| compound | symmetry | functional | remark | average electron effective mass [m0] |
|---|---|---|---|---|
| YSc₃Al₄O₁₂ | Pm | PBEsol | doubtful | 3.29 |